monoclinic MgPtAu2O4 (C2/m, No. 12) was studied in hybrid DFT (HSE06), where its net magnetization equals 0.00 Bohr magnetons per atom.

Within HSE06+D3, orthorhombic SrBiO2Br (Cmcm, No. 63) is found to have a net magnetization of 0.00 Bohr magnetons per atom.

Within r2SCAN+U, rhombohedral Y3VO6 (R-3, No. 148) (remark: the magnetic order is undecided) is found to have a net magnetization of 0.20 Bohr magnetons per atom.

tetragonal LaInO (P4/nmm, No. 129) was studied in r2SCAN+rVV10, where its net magnetization equals 0.00 Bohr magnetons per atom.

Within r2SCAN+rVV10, Ga5As3S3 (Cm) is found to have a net magnetization of 0.00 Bohr magnetons per atom.

Ba3ZnO4 (R-3c) was studied in DFT (r2SCAN), where its net magnetization equals 0.00 Bohr magnetons per atom.

Within r2SCAN+rVV10, As2S5 (P21/c) is found to have a net magnetization of 0.00 Bohr magnetons per atom.

Within DFT (r2SCAN), tetragonal LaAgOTe (P4/nmm, No. 129) is found to have a net magnetization of 0.00 Bohr magnetons per atom.

Within DFT (r2SCAN), orthorhombic Pd4InGe (Pnma, No. 62) is found to have a net magnetization of 0.00 Bohr magnetons per atom.

Within r2SCAN+U, monoclinic CrTiO4 (P2_1/c, No. 14) is found to have a net magnetization of 0.33 Bohr magnetons per atom.

rhombohedral magnesium tellurite (MgTeO3) (R-3, No. 148) was studied in DFT (r2SCAN), where its net magnetization equals 0.00 Bohr magnetons per atom.

Within r2SCANh, monoclinic Cu2CdGeTe3S (Cm, No. 8) is found to have a net magnetization of 0.00 Bohr magnetons per atom.

Within r2SCAN+rVV10, monoclinic AgMg2InSe4 (Cm, No. 8) is found to have a net magnetization of 0.00 Bohr magnetons per atom.

LaAl4 (I4/mmm) was studied in DFT (r2SCAN), where its net magnetization equals 0.00 Bohr magnetons per atom.

Within r2SCAN+rVV10, scheelite-type yttrium arsenate is found to have a net magnetization of 0.00 Bohr magnetons per atom.

Within PBE0, cubic thallium iodide is found to have a net magnetization of 0.00 Bohr magnetons per atom.

Within optB86b-vdW, orthorhombic carbon diselenide (CSe2) (Cmce, No. 64) is found to have a net magnetization of 0.00 Bohr magnetons per atom.

hexagonal HfNiAl (P-62m, No. 189) was studied in DFT (r2SCAN), where its net magnetization equals 0.00 Bohr magnetons per atom.

Within DFT-PBEsol, cubic ScZrTcRu (F-43m, No. 216) is found to have a net magnetization of 0.00 Bohr magnetons per atom.

Within DFT (r2SCAN), hexagonal Ta2Fe3Ga (P6_3/mmc, No. 194) is found to have a net magnetization of 0.00 Bohr magnetons per atom.

tetragonal Ti3Co2Ga3 (P4/mmm, No. 123) was studied in DFT (r2SCAN), where its net magnetization equals 0.00 Bohr magnetons per atom.

VMo2O6 (P42/mnm) was studied in r2SCAN+rVV10, where its net magnetization equals 0.00 Bohr magnetons per atom.

orthorhombic LuPdP (Pnma, No. 62) was studied in r2SCAN+rVV10, where its net magnetization equals 0.00 Bohr magnetons per atom.

Within DFT (r2SCAN), orthorhombic Pd6Se (Pnma, No. 62) is found to have a net magnetization of 0.00 Bohr magnetons per atom.